Calculated properties

PBE+D3 run on CsRbF2 (space group R-3m), (11-20) surface, 8.4 Å film (remark: doubtful: it includes the strain energy of another functional's geometry) finished: specific surface energy = 0.38 J m⁻²